ScCr(BO3)2 (R-3) by r2SCAN+U → Pugh ratio (K/G) 1.93, speed of longitudinal sound waves 9.27 km s⁻¹, transverse elastic wave velocity vt 5.14 km s⁻¹, mean acoustic wave velocity 5.72 km s⁻¹, ΘD 809 K, κL,min 2.5 W/mK
CeO(SeO4) (C2/c) by r2SCAN → Pugh ratio (K/G) 1.38, speed of longitudinal sound waves 3.69 km s⁻¹, transverse elastic wave velocity vt 2.24 km s⁻¹, mean acoustic wave velocity 2.48 km s⁻¹, ΘD 285 K, κL,min 0.68 W/mK
Zr3Ti2Zn (P4/mmm) by r2SCAN (remark: metallic, and in good metals electrons carry most of the heat) → Pugh ratio (K/G) 3.80, speed of longitudinal sound waves 4.63 km s⁻¹, transverse elastic wave velocity vt 2.04 km s⁻¹, mean acoustic wave velocity 2.31 km s⁻¹, ΘD 253 K, κL,min 0.66 W/mK
Ca3Ni2Si4 (C2/m) by r2SCAN (remark: metallic, and in good metals electrons carry most of the heat) → Pugh ratio (K/G) 1.66, speed of longitudinal sound waves 6.59 km s⁻¹, transverse elastic wave velocity vt 3.81 km s⁻¹, mean acoustic wave velocity 4.22 km s⁻¹, ΘD 466 K, κL,min 1.1 W/mK
C12H8Eu2N4O14 (C2/c) by r2SCAN+rVV10 → Pugh ratio (K/G) 1.88, speed of longitudinal sound waves 4.22 km s⁻¹, transverse elastic wave velocity vt 2.36 km s⁻¹, mean acoustic wave velocity 2.62 km s⁻¹, ΘD 349 K, κL,min 0.99 W/mK
BaIr4B4 (P4_2/n) by r2SCAN (remark: metallic, and in good metals electrons carry most of the heat) → Pugh ratio (K/G) 2.45, speed of longitudinal sound waves 5.09 km s⁻¹, transverse elastic wave velocity vt 2.62 km s⁻¹, mean acoustic wave velocity 2.93 km s⁻¹, ΘD 367 K, κL,min 1.0 W/mK
ordered SrTe0.75S0.25 (P2/c) by r2SCAN+rVV10 → Pugh ratio (K/G) 1.56, speed of longitudinal sound waves 4.01 km s⁻¹, transverse elastic wave velocity vt 2.36 km s⁻¹, mean acoustic wave velocity 2.61 km s⁻¹, ΘD 239 K, κL,min 0.46 W/mK
MnNiZn2 (I4/mmm) by r2SCAN (remark: metallic, and in good metals electrons carry most of the heat) → Pugh ratio (K/G) 2.92, speed of longitudinal sound waves 4.63 km s⁻¹, transverse elastic wave velocity vt 2.24 km s⁻¹, mean acoustic wave velocity 2.52 km s⁻¹, ΘD 321 K, κL,min 0.93 W/mK
Zr2PtAuAl2 (P-6m2) by r2SCAN (remark: metallic, and in good metals electrons carry most of the heat) → Pugh ratio (K/G) 2.22, speed of longitudinal sound waves 4.90 km s⁻¹, transverse elastic wave velocity vt 2.60 km s⁻¹, mean acoustic wave velocity 2.91 km s⁻¹, ΘD 331 K, κL,min 0.82 W/mK
Ca4NiCu3 (Pmm2) by r2SCAN (remark: metallic, and in good metals electrons carry most of the heat) → Pugh ratio (K/G) 1.91, speed of longitudinal sound waves 4.38 km s⁻¹, transverse elastic wave velocity vt 2.43 km s⁻¹, mean acoustic wave velocity 2.71 km s⁻¹, ΘD 283 K, κL,min 0.64 W/mK
Sc2CoSi2 (C2/m) by r2SCAN (remark: metallic, and in good metals electrons carry most of the heat) → Pugh ratio (K/G) 1.44, speed of longitudinal sound waves 7.42 km s⁻¹, transverse elastic wave velocity vt 4.46 km s⁻¹, mean acoustic wave velocity 4.93 km s⁻¹, ΘD 582 K, κL,min 1.4 W/mK
Ta3V(PO4)6 (P1) by r2SCAN+U → Pugh ratio (K/G) 1.63, speed of longitudinal sound waves 5.72 km s⁻¹, transverse elastic wave velocity vt 3.32 km s⁻¹, mean acoustic wave velocity 3.68 km s⁻¹, ΘD 454 K, κL,min 1.2 W/mK
Mg3Ag4In (P4/mmm) by r2SCAN (remark: metallic, and in good metals electrons carry most of the heat) → Pugh ratio (K/G) 2.37, speed of longitudinal sound waves 4.10 km s⁻¹, transverse elastic wave velocity vt 2.13 km s⁻¹, mean acoustic wave velocity 2.38 km s⁻¹, ΘD 269 K, κL,min 0.67 W/mK
barium cuprate (BaCuO2) (R-3m) by r2SCAN → Pugh ratio (K/G) 4.64, speed of longitudinal sound waves 3.90 km s⁻¹, transverse elastic wave velocity vt 1.60 km s⁻¹, mean acoustic wave velocity 1.81 km s⁻¹, ΘD 192 K, κL,min 0.50 W/mK
TbPt2In (P6_3/mmc) by r2SCAN (remark: metallic, and in good metals electrons carry most of the heat) → Pugh ratio (K/G) 3.27, speed of longitudinal sound waves 3.74 km s⁻¹, transverse elastic wave velocity vt 1.74 km s⁻¹, mean acoustic wave velocity 1.96 km s⁻¹, ΘD 215 K, κL,min 0.54 W/mK
KInGe2O6 (C2/c) by r2SCAN → Pugh ratio (K/G) 1.97, speed of longitudinal sound waves 5.75 km s⁻¹, transverse elastic wave velocity vt 3.16 km s⁻¹, mean acoustic wave velocity 3.52 km s⁻¹, ΘD 441 K, κL,min 1.2 W/mK